First-principles data

At the MACE-MPA-0 (machine-learned potential) level, Cd_Ag in LiAgAl2Se4 [I-42m, tetragonal] (1 in 5) shows a substitution energy of -0.24 eV.
At the PBEsol level, As_Se (site 1 of 3) in Pb4Sn3S4Se3 [Cm, monoclinic] (1 in 9) (remark: doubtful) shows a substitution energy of 1.29 eV.